Computed values

With r2SCAN+U+rVV10 shifted to the HSE06 gap, we obtain for Na2TlCrCl8 (P2/m) a refractive index at long wavelengths of 1.90, an electronic permittivity of 3.63, a refractive index at 589 nm of 1.99, a birefringence at long wavelengths of 0.120, a birefringence at 589 nm of 0.138 and an onset of direct absorption at 1 per μm of 2.84 eV.
Calculations on In₂O₆Te (P321) with r2SCAN shifted to the HSE06 gap yield a refractive index at long wavelengths of 1.94, an electronic permittivity of 3.75, a refractive index at 589 nm of 1.98, a birefringence at long wavelengths of 0.028, a birefringence at 589 nm of 0.026 and a Abbe number of 30.
With HSE06 hybrid DFT, we obtain for As₂EuO₈Zr (C2/m) a calculated least direct gap of 1.58 eV.
With r2SCAN meta-GGA, we obtain for barium palladium germanide (BaPd₂Ge₂) (I4/mmm) a plasma frequency of 4.83 eV, a rms Fermi velocity of 5.88 ×10⁵ m/s, a resistivity times mean free path of 13.3 ×10⁻¹⁶ Ω m², a lowest plasma frequency of 3.85 eV, a highest plasma frequency of 5.25 eV and a resistivity times mean free path along best axis of 10.7 ×10⁻¹⁶ Ω m².